DFT results

At the LDA level, TlGeP (#156) shows a bulk modulus of 60 GPa.
According to SevenNet-0 (machine-learned potential), Cu2AgAu (#10) has a bulk modulus of 117 GPa.
At the HSE06 level, B4N2PAs (#156) shows a bulk modulus of 218 GPa.
At the HISS level, SrMgAg2In2 (#164) shows a bulk modulus of 46 GPa.